DFT results

β-InSe, +1.6% biaxial strain in the (0001) plane, other dimensions held | PBE+D3(BJ) | lowest optical-branch frequency at the BZ center (negative for an imaginary mode): 14.42 cm⁻¹
Zn2SnSiO6 [R3] | MACE-MPA-0 (machine-learned potential) | lowest optical-branch frequency at the BZ center (negative for an imaginary mode): 102.2 cm⁻¹